At the r2SCAN molecular dynamics level, the recoil ejection of HfCl from the surface of monoclinic HfO2(-111), initially bare, with O replaced by 2 Cl at 1.5 per nm² (one trajectory at a recoil energy of 24.13 eV, collective outward-normal kick to HfCl including bridging ligands, 6 Hf-O, 1 Hf-Cl and 1 Cl-Hf surface bonds, Hf 2.49 Å below the highest atom, 1.31 nm² cell, 0 K, departing species defined as the kicked atoms and any ligands hanging on them, excluding any that split off) shows a drag-back force on the escaping fragment at 96.6 fs of 5.14 eV/Å, a drag-back force on the escaping fragment at 115.99 fs of 3.19 eV/Å, a drag-back force on the escaping fragment at 138.43 fs of 2.36 eV/Å, a drag-back force on the escaping fragment at 164.83 fs of 1.25 eV/Å, a drag-back force on the escaping fragment at 191.07 fs of -0.39 eV/Å and a drag-back force on the escaping fragment at 219.35 fs of 3.01 eV/Å. According to r2SCAN molecular dynamics, the recoil ejection of Si(OH)2 from the surface of initially bare α-quartz SiO2(0001), closed by siloxane bridges, then modified (added HF: 4.9 per nm²) (kick along the outward normal to the group Si(OH)2 as a whole, which has 2 Si-O bonds to the surface and whose Si lies 1.32 Å below the highest atom, 1.44 nm² cell at 0 K, one trajectory after a recoil of 19.47 eV, the departing fragment being the kicked atoms with any ligands that hung on them, less any that have broken away) has a drag-back force on the escaping fragment at 6.94 fs of 8.11 eV/Å, a drag-back force on the escaping fragment at 14.11 fs of 8.80 eV/Å, a drag-back force on the escaping fragment at 23.1 fs of 8.33 eV/Å, a drag-back force on the escaping fragment at 34.56 fs of 7.78 eV/Å, a drag-back force on the escaping fragment at 54.28 fs of 1.40 eV/Å and a drag-back force on the escaping fragment at 81.61 fs of 1.17 eV/Å.